According to vdW-DF-cx, Cl_O (site 2 of 4) in TaHf2Sr3O9 (P4/mmm) (sublattice concentration 1/18) (remark: doubtful: the average over energy may be far from the value at the Fermi level itself, and can even change the other way) has a DOS near EF (about ±0.4 eV) of 0.152 states/eV per atom.
According to r²SCAN+D3(BJ)-ATM, C_N (site 2 of 4) in WMoN2 (P3m1) (sublattice concentration 1/16) has a DOS near EF (about ±0.4 eV) of 0.332 states/eV per atom.
At the DFT-LDA level, WNbS2Se2 (P-6m2) shows a DOS near EF (about ±0.4 eV) of 0.402 states/eV per atom.
At the PW91 level, δ′-NbN (P63/mmc) shows a DOS near EF (about ±0.4 eV) of 0.212 states/eV per atom.
At the r2SCAN meta-GGA level, NbTiGe4 (F222) shows a DOS near EF (about ±0.4 eV) of 0.339 states/eV per atom.
According to AM05, V_Cu (q = 0) in SnCu4Mg (F-43m) (24-atom supercell) has a DOS near EF (about ±0.4 eV) of 0.284 states/eV per atom.
At the LAK level, tungsten monophosphide (P-6m2) shows a DOS near EF (about ±0.4 eV) of 0.349 states/eV per atom.
At the DFT (PBEsol) level, Ag substituting for Al in TaAlCSi (R3m) (25% Ag) shows a DOS near EF (about ±0.4 eV) of 0.292 states/eV per atom.
According to TPSS, In_Sb (site 2 of 2) in BiPtSb (R3) (sublattice concentration 1/8) has a DOS near EF (about ±0.4 eV) of 0.355 states/eV per atom.
According to DFT (PBE), Cu substituting for Co (next to 4 Co, 4 Fe and 4 Ni) in PtFeCo3Ni3 (P4mm) (under -1.5% of biaxial strain in the (001) plane, 8.33% Cu) has a DOS near EF (about ±0.4 eV) of 1.097 states/eV per atom, a spin polarisation in the vicinity of the Fermi level of -54.93 %, a total spin moment ms of the cell of 38.31 μB and a largest local spin magnetic moment μ_spin of 2.746 μB.
At the DFT-LDA level, Ga_Si (next to 3 Ni and 6 Pd) in NiPdSi (P31m) (sublattice concentration 1/9) shows a DOS near EF (about ±0.4 eV) of 0.280 states/eV per atom.
According to DFT (PBE), S_Te (next to 3 Pt) in PdPtTe4 (P-3m1) (sublattice concentration 1/16) has a DOS near EF (about ±0.4 eV) of 0.423 states/eV per atom.
At the r2SCAN meta-GGA level, Se_N (site 4 of 6) in TiZr4HfN6 (Cm) (doped with 8.33% selenium) shows a DOS near EF (about ±0.4 eV) of 0.321 states/eV per atom.
According to r2SCAN meta-GGA, V_Si (q = 0) (site 1 of 4) in Sn2Si4C5Ge (P3m1) (36-atom supercell) has a DOS near EF (about ±0.4 eV) of 0.045 states/eV per atom.
At the WC level, MoNbS4 (P-6m2) (with +3% equibiaxial strain applied parallel to (0001)) (remark: doubtful) shows a DOS near EF (about ±0.4 eV) of 0.377 states/eV per atom.
According to rSCAN, D023 ZrAl3 (I4/mmm) has a DOS near EF (about ±0.4 eV) of 0.254 states/eV per atom.
According to rVV10, v_V (q = 0) in SnVTe4 (P2/m) (24-atom supercell) has a DOS near EF (about ±0.4 eV) of 0.718 states/eV per atom, a spin polarisation in the vicinity of the Fermi level of 7.69 %, a total spin moment ms of the cell of 1.382 μB and a largest local spin magnetic moment μ_spin of 1.297 μB.
According to DFT (PBEsol), Al6Cu2CoIr3 (Amm2) has a DOS near EF (about ±0.4 eV) of 0.354 states/eV per atom.
According to DFT-LDA, Sn2GeSi (P3m1) has a DOS near EF (about ±0.4 eV) of 0.139 states/eV per atom.
According to r²SCAN+rVV10, Bi_Ti in MoTiN2 (P-6m2) (sublattice concentration 1/9) has a DOS near EF (about ±0.4 eV) of 0.360 states/eV per atom.
According to DFT (PBEsol), As_Sb (next to 1 Al and 3 Ga) in AlGa2PSb2 (P3m1) (sublattice concentration 1/8) has a DOS near EF (about ±0.4 eV) of 0.058 states/eV per atom.
At the GFN1-xTB (tight binding) level, Mo2WNbS8 (Pmm2) shows a DOS near EF (about ±0.4 eV) of 0.368 states/eV per atom.
At the DFT (PBE) level, V_Ti (q = 0) in titanium monocarbide (P63/mmc) (32-atom supercell) shows a DOS near EF (about ±0.4 eV) of 0.255 states/eV per atom.
According to DFT (PBEsol), In2Ga4PSb5 (Pm) has a DOS near EF (about ±0.4 eV) of 0.076 states/eV per atom.